Computed values

Formula & Symmetry & System & Theory & Result \\
\hline
CeY$_{2}$O$_{5}$ & Cm, monoclinic & - & a learned potential, on a structure that the potential relaxed and DFT didn't & volume of the MLFF-optimized structure without DFT optimization 14.35 Å^3/atom; formation energy from a machine-learning potential on its own relaxed structure without DFT relaxation -3.838 eV per atom; machine-learned force field energy above the hull of competing phases (MLFF-optimised geometry, not optimised by DFT) 88 meV per atom \\
Ag2SnTe2 & P4/nmm & - & HSEsol & calculated E$_{gap}$ 0.0 eV \\
MgVWB6 & R3m & - & GGA-PBE & formation energy from the elements -0.4 eV per atom \\
BaSr$_{3}$SbI$_{5}$ & P2/m, monoclinic & species: H2O & r2SCAN+rVV10 & negative of the reaction energy for H$_{2}$O uptake 1.93 eV per molecule; first-step H$_{2}$O uptake by mass 0.8 % \\
Zr$_{2}$NiC$_{2}$ & I4/mmm, tetragonal & - & r²SCAN & atomic volume 13 Å^3/atom \\
Sr$_{2}$ZnN$_{2}$ & I4/mmm, tetragonal & - & r2SCAN+rVV10 & formation energy from the elements -0.8 eV per atom \\
Ni5Al3 & Cmmm & - & r²SCAN & bulk modulus 188 GPa \\
PdGeS & Cc, monoclinic & - & r2SCAN+rVV10 & density ρ 6.43 g cm⁻³; energy relative to the most stable decomposition products 57 meV per atom; cohesive energy (E$_{coh}$) 4.32 eV per atom \\
WBe2 & Fd-3m & - & r²SCAN & net spin moment 0.0 Bohr magnetons per atom \\
Hf$_{5}$Be$_{2}$P & I4/mcm, tetragonal & - & r²SCAN & density ρ 11.36 g cm⁻³; energy relative to the most stable decomposition products 116 meV per atom; cohesive energy (E$_{coh}$) 5.74 eV per atom; DOS at E$_{F}$ 0.83 per eV per atom \\
LaNiGe & Pnma & - & r²SCAN & shear modulus 41 GPa; E-modulus 105 GPa \\
TaV2N2 & P63/mmc & - & r²SCAN & formation energy from the elements -1.0 eV per atom \\
Ba$_{2}$HgBi$_{6}$ & Fm-3m, cubic & - & r2SCAN+rVV10 & calculated E$_{gap}$ 0.0 eV \\
AgMn2O4 & P2/m & transition: Curie & r2SCAN+U fit to orders & Weiss constant from a fit to ordered spin states 158 K \\
LaBiO$_{2}$Cl$_{2}$ & Imma, orthorhombic & - & r2SCANh & calculated E$_{gap}$ 5.1 eV \\
RbKPb2S3 & P-1 & - & HSE & calculated E$_{gap}$ 2.3 eV \\